DFT results

Formula & Space group & Method & E_f [eV per atom] \\
\hline
Mn₅ZnGa₂ & I4/mmm, tetragonal & MACE-MPA-0 (machine-learned potential) & -0.03 \\